Mn2Au3 (I4/mmm, #139) was studied in PBEsol (remark: not the ground state), where its formation energy equals 0.00 eV per atom.
Within HSE06, Lu3Si2N3O4 (I-4m2, #119) is found to have a formation energy of -2.28 eV per atom.
Within r2SCAN, Al2InMgSr (Imm2, #44) is found to have a formation energy of -0.30 eV per atom.
Within PBEsol, ordered ZrTiSi0.75Ge0.25 (I4mm, #107) is found to have a formation energy of -0.83 eV per atom.
Within LDA, Rb4RuO4 (C2/m) (remark: doubtful: it includes the strain energy of another functional's geometry) is found to have a formation energy of -1.46 eV per atom.
ordered Ba0.25Sr0.75ZnIn (Pm, #6) was studied in r2SCAN+SOC, where its formation energy equals -0.43 eV per atom.
HfZr2MoN4 (I4/mmm) was studied in RPA@r2SCAN, where its formation energy equals -1.42 eV per atom.
MnInSn (I4mm) was studied in HSE06, where its formation energy equals 0.08 eV per atom.
AlGaO3 (Cm, #8) was studied in WC (remark: doubtful: it includes the strain energy of another functional's geometry), where its formation energy equals -2.39 eV per atom.
Within r2SCAN, GaTlPAs (R3m, #160) is found to have a formation energy of -0.13 eV per atom.
OsSi2 (Fm-3m) was studied in MACE-MPA-0 (machine-learned potential), where its formation energy equals -0.16 eV per atom. Experimentally, OsSi2 (Cmce) has a formation enthalpy of -114.7 kJ/mol.
ordered Ba0.5Sr0.5AuSi2P3 (Pm, #6) was studied in r2SCAN, where its formation energy equals -0.53 eV per atom.
TiSn3C4 (P3m1) was studied in RPA@r2SCAN, where its formation energy equals 0.46 eV per atom.
Sn2CdBeSbAs3 (Cm, #8) was studied in r2SCAN+rVV10 (remark: doubtful: it includes the strain energy of another functional's geometry), where its formation energy equals -0.15 eV per atom.
Within PBEsol, InK2H5 (P4/mmm, #123) is found to have a formation energy of -0.07 eV per atom.
ZnCuTi (P63/mmc, #194) was studied in TM, where its formation energy equals -0.14 eV per atom.
GaS (Pnnm, #58) was studied in PBEsol+D3(BJ) (remark: doubtful: it includes the strain energy of another functional's geometry), where its formation energy equals -0.71 eV per atom. Measurements on GaS (P63/mmc) find a formation enthalpy of -209.3 kJ/mol (298 K).
Within r2SCAN, NiZnScY (F-43m, #216) is found to have a formation energy of -0.36 eV per atom.
Within r2SCAN+SOC, BiCdInBr6 (P312, #149) is found to have a formation energy of -0.96 eV per atom.
Within HSE06, Ni2HfP2 (I4/mmm, #139) is found to have a formation energy of -0.87 eV per atom.
Sc2Sb (P4/nmm, #129) was studied in HSE06, where its formation energy equals -0.91 eV per atom.
TaNbCSn (P-3m1, #164) was studied in r2SCAN+SOC, where its formation energy equals -0.46 eV per atom.
Hf2CSi (Pmn21, #31) was studied in PBEsol, where its formation energy equals -0.53 eV per atom.
Ba2YZrO6 (C2/m) was studied in r2SCAN, where its formation energy equals -3.28 eV per atom.